According to transition-state theory on optB88-vdW//r2SCAN+rVV10, the reaction Mo(CO)6 → Mo(CO)5* + CO* at a full inhibitor layer of 1,3-dimethylimidazol-2-ylidene (bound by IMe → C5H7N2* + ½ H2; 3.4 per nm²), less one molecule per cell, on clean (100)-oriented TiN surface (1.78 nm² cell, gas at 10 Pa) (remark: not checked against measurements; from a constrained structure, not a true saddle; the product can fall back, so it assumes a further step that takes 1 s; with estimated vibrations) has a log10(r_net / s⁻¹) per site at 150 °C, competing reactions neglected of -4.3, a log10(r_net / s⁻¹) per site at 250 °C, competing reactions neglected of -6.5 and a log10(r_net / s⁻¹) per site at 350 °C, competing reactions neglected of -8.0. According to transition-state theory on optB88-vdW//r2SCAN+rVV10, the reaction Ru(dmbd)(CO)3 → Ru(dmbd)(CO)2* + CO (Ru(dmbd)(CO)3 = tricarbonyl(2,3-dimethylbutadiene)ruthenium) on F/NH-terminated amorphous Si3N4 (4.3 F nm⁻², 4.3 NH nm⁻²) (1.16 nm² cell, gas at 10 Pa) (remark: r2SCAN+rVV10 missed its lab check on sticking probabilities; a higher saddle may lie on the way; an unconfirmed saddle; an upper limit; its edge-sharing tetrahedra may be unusually reactive; one patch of a glass that a learned potential made; the slab has a lower form) has a log10(r_net / s⁻¹) per site at 150 °C, competing reactions neglected of -10.4, a log10(r_net / s⁻¹) per site at 250 °C, competing reactions neglected of -8.5, a log10(r_net / s⁻¹) per site at 350 °C, competing reactions neglected of -7.3 and a log10(r_net / s⁻¹) per site at 450 °C, competing reactions neglected of -6.3. At the transition-state theory on optB88-vdW//r2SCAN+rVV10 level, H2 adsorbed on amorphous TiO2 with 4.1 OH per nm², carrying the product of O-H* + Ru(chd)(CO)3 → O-Ru(CO)3(chd·H)* (1.46 nm² cell, gas at 10 Pa) (remark: not checked against measurements; one patch of a glass that a learned potential made) shows a log10 of the equilibrium site occupancy (fraction of sites) by the intact molecule at 250 °C, neglecting reactions of -8.4. At the transition-state theory on rev-vdW-DF2//r2SCAN+rVV10 level, the reaction C5H14NSi* + H2 → SiMe3(NMe2) + H* at a full inhibitor layer of (dimethylamino)trimethylsilane (bound by SiMe3(NMe2) → SiC5H14N* + ½ H2; 2.0 per nm²) on bare W(110) (1.48 nm² cell, gas at 10 Pa) (remark: r2SCAN+rVV10 missed its lab check on layers' densities and losses; the saddle may be that of another motion) shows an Arrhenius E_a of the reaction from the adsorbed state at 250 °C of 0.29 eV, a log10 of the rate constant from the adsorbed state in s⁻¹ at 250 °C of 7.3, a log10 of the reverse rate constant in s⁻¹ at 250 °C of 6.8 and a base-10 logarithm of the reactive sticking coefficient, 250 °C of -4.7. According to optB88-vdW//r2SCAN+rVV10, the reaction [C5H7O2]* + Ru(PhEt)(Et-chd) → [C5H7O2]Ru(PhEt)* + Et-chd (Ru(PhEt)(Et-chd) = (1-ethyl-1,4-cyclohexadiene)(ethylbenzene)ruthenium) at a full inhibitor layer of acetylacetone (enol) (bound by Hacac → C5H7O2* + ½ H2; 2.7 per nm²), less one molecule per cell, on clean Cu(111) surface (1.48 nm² cell) (remark: not checked against measurements; from a constrained structure, not a true saddle; the constraint may raise the top; the true top may be higher) has a ΔE‡ relative to the separated reactants of 0.27 eV and a surface reaction barrier starting from the adsorbed state of 1.65 eV. According to transition-state theory on optB88-vdW//r2SCAN+rVV10, the reaction N-H* + MoOCl4 → N-MoOCl3* + HCl on Si(100)-(2×1) with one Si–NH2 and one Si–H per dimer and all Si–NH2 sites along the same edge of the row (1.18 nm² cell, gas at 10 Pa) (remark: r2SCAN+rVV10 missed its lab check on sticking probabilities; the adsorbed by-product has given its proton to another atom; the path was followed in a higher electronic state) has a log10 of the reverse rate constant in s⁻¹ at 250 °C of 5.3. According to transition-state theory on r2SCAN+rVV10, the reaction [C12H28NSi]* + HfCl4 → Cl* + [C12H28NSi]HfCl3* at a full inhibitor layer of (dimethylamino)dimethyl(octyl)silane (bound by SiMe2(nOct)(NMe2) → SiC12H28N* + ½ H2; 1.9 per nm²), less one molecule per cell, on clean Ru(0001) surface (1.57 nm² cell, gas at 10 Pa) (remark: not checked against measurements; from a constrained structure, not a true saddle; the reference layer relaxed to a lower form; with estimated vibrations) has a lg(A/s⁻¹) for the forward reaction of the adsorbed reactant, T = 250 °C of 12.0 and a log10 of the rate constant from the adsorbed state in s⁻¹ at 250 °C of 6.8. At the transition-state theory on HSE06-D3(BJ)//r2SCAN+rVV10 level, MoCl5 adsorbed on hydroxylated wz-ZnO(0001) slab with a bridging OH surface density of 5.6 nm⁻² (1.08 nm² cell) (remark: not checked against measurements; includes a rearrangement of the surface; the polar slab has an unscreened field) shows a molecular desorption activation energy from the local Arrhenius slope at 250 °C of 5.13 eV, a base-10 logarithm of the rate constant for desorption of the intact molecule in s⁻¹ at 150 °C of -43.2, a base-10 logarithm of the rate constant for desorption of the intact molecule in s⁻¹ at 250 °C of -31.5, a base-10 logarithm of the rate constant for desorption of the intact molecule in s⁻¹ at 350 °C of -23.6 and a base-10 logarithm of the rate constant for desorption of the intact molecule in s⁻¹ at 450 °C of -17.9. At the transition-state theory on HSE06-D3(BJ)//r2SCAN+rVV10 level, the reaction O-H* + RuCpEt(CO)2 → O-Ru(C5H5)(CO)2* + C2H6 (RuCpEt(CO)2 = dicarbonyl(cyclopentadienyl)(ethyl)ruthenium) at a full inhibitor layer of acetic acid (bound by AcOH + OH* → C2H3O2* + H2O; 3.4 per nm²), less one molecule per cell, on amorphous SiO2 film surface with an areal OH density of 4.1/nm² (1.45 nm² cell, gas at 10 Pa) (remark: not checked against measurements; one patch of a glass that a learned potential made; the slab has a lower form; with estimated vibrations) shows a log10 of the rate constant from the adsorbed state in s⁻¹ at 250 °C of -2.1. At the optB88-vdW//r2SCAN+rVV10 level, the reaction Ru(tmm)(CO)3 → Ru(tmm)(CO)2* + CO (Ru(tmm)(CO)3 = tricarbonyl(trimethylenemethane)ruthenium) at a full inhibitor layer of 3-hexyne (bound by hexyne + H* → C6H11*; 2.7 per nm²) on a-WO3 surface (4.1 OH nm⁻²) representing the native oxide of tungsten (1.46 nm² cell) (remark: not checked against measurements; from a constrained structure, not a true saddle; one patch of a glass that a learned potential made) shows a ΔE‡ relative to the separated reactants of 1.35 eV, a surface reaction barrier starting from the adsorbed state of 2.24 eV and a shift of the transition-state energy by the inhibitor, inhibited less uninhibited surface, each at its best site of 0.61 eV. At the transition-state theory on optB88-vdW//r2SCAN+rVV10 level, the reaction O-H* + MoO2Cl2 → O-MoO2Cl* + HCl at a full inhibitor layer of butanethiol (bound by BuSH + OH* → C4H9S* + H2O; 3.0 per nm²) on hydroxylated monoclinic ZrO2(-111), with 4.5 bridging OH per nm² (1.33 nm² cell, gas at 10 Pa) (remark: not checked against measurements; from a constrained structure, not a true saddle; the products lie above the transition state; the separated products may be too high; with estimated vibrations) shows a log10(r_net / s⁻¹) per site at 250 °C, competing reactions neglected of 1.7, a log10(r_net / s⁻¹) per site at 400 °C, competing reactions neglected of 3.8 and a log10(r_net / s⁻¹) per site at 550 °C, competing reactions neglected of 3.3. At the r2SCAN+rVV10 level, MoCl5 adsorbed on a full inhibitor layer of butylphosphonic acid (bound by BuPO3H2 → PC4H10O3* + H*; 2.8 per nm²), less one molecule per cell, on w-CoO(0001) with a bridging OH density of 5.7 × 10¹⁴ cm⁻² (Co native oxide model) (1.40 nm² cell) (remark: not checked against measurements; includes a rearrangement of the surface; its electronic state is in doubt) shows a molecular E_ads, negative for exothermic adsorption of -2.45 eV. According to transition-state theory on ωB97M-V//r2SCAN+rVV10, the reaction O-[C3H9Si]* + Ru(EtCp)2 → O-Ru(EtCp)* + [C3H9Si]EtCp (Ru(EtCp)2 = bis(ethylcyclopentadienyl)ruthenium) at a full inhibitor layer of (dimethylamino)trimethylsilane (bound by SiMe3(NMe2) + H* → SiC3H9* + C2H7N; 2.5 per nm²) on amorphous Si2N2O with 1.7 NH2, 3.4 OH and 3.4 NH per nm² (1.18 nm² cell, gas at 10 Pa) (remark: not checked against measurements; from a constrained structure, not a true saddle; its edge-sharing tetrahedra may be unusually reactive; one patch of a glass that a learned potential made; the slab has a lower form; with estimated vibrations) has a log10 of the rate constant from the adsorbed state in s⁻¹ at 250 °C of -39.0. At the r2SCAN+rVV10 level, the reaction RuCp2 → Ru(C5H5)* + C5H5* (RuCp2 = bis(cyclopentadienyl)ruthenium) on (-111) facet of monoclinic HfO2 bearing 2.3 terminal and 2.3 bridging hydroxyl (OH) groups per square nanometer (1.31 nm² cell) (remark: this method missed its lab check on barriers; the adsorbed and transition states count from slightly different forms of the surface) shows a surface reaction barrier starting from the adsorbed state of 1.99 eV. At the transition-state theory on rev-vdW-DF2//r2SCAN+rVV10 level, the reaction C8H11O2Si* + H2 → C8H12O2Si + H* at a full inhibitor layer of trimethoxy(phenyl)silane (bound by SiPh(OMe)3 + H* → SiC8H11O2* + CH4O; 1.8 per nm²) on amorphous Al2O3 film surface with an areal OH density of 7.2/nm² (1.11 nm² cell, gas at 10 Pa) (remark: r2SCAN+rVV10 missed its lab check on layers' densities and losses; a higher saddle may lie on the way; one patch of a glass that a learned potential made; the slab has a lower form) shows a log10(r_net / s⁻¹) per site at 150 °C, competing reactions neglected of -21.2, a log10(r_net / s⁻¹) per site at 250 °C, competing reactions neglected of -16.8, a log10(r_net / s⁻¹) per site at 350 °C, competing reactions neglected of -13.8 and a log10(r_net / s⁻¹) per site at 450 °C, competing reactions neglected of -11.6. According to transition-state theory on r2SCAN+rVV10, the reaction Ge-H* + SiCl4 → Ge-SiCl3* + HCl on Ge(100)-(2×1), with one H on each dimer atom (1.28 nm² cell, gas at 10 Pa) (remark: this method missed its lab check on sticking probabilities; with estimated vibrations) has a lg(A/s⁻¹) for the forward reaction of the adsorbed reactant, T = 250 °C of 12.2 and a log10 of the rate constant from the adsorbed state in s⁻¹ at 250 °C of -4.7.